Calculations on Sc₃GaO₆ (R-3) with PBE yield a cell volume per atom of 11 Å3/atom.